r2SCAN+rVV10//rev-vdW-DF2 predicts that detachment of CH2CHCH from surface-bound Ni(CH2CHCH), with both CH2CHCH and Ni staying adsorbed, on Ni/Si-terminated NiSi(111) (remark: the same calculation in rev-vdW-DF2 missed its lab check; the saddle has no imaginary mode on a rigid slab) has an activation energy from the adsorbed reactant of 0.59 eV. LAK on r2SCAN geometries predicts that an O atom (bonded to 1 In and 3 Zn; 3.76 Å from the defect) at an O vacancy (charge +2; the missing O was bonded to 3 In and 1 Zn; nearest metals In at 2.0 Å, In at 2.2 Å, In at 2.6 Å, Zn at 2.8 Å and Zn at 2.9 Å) in amorphous ternary oxide containing indium and zinc in a mole ratio of 1 to 3 (remark: such values missed their lab check; a learned potential made the glass; includes a lasting rearrangement of the glass) has a NQCC C_Q for ¹⁷O of -2.70 MHz.